DFT results

The (10-11) surface of ScGa2RhO6 (P-3m1) was studied in r²SCAN, where its ionisation energy equals 5.5 eV.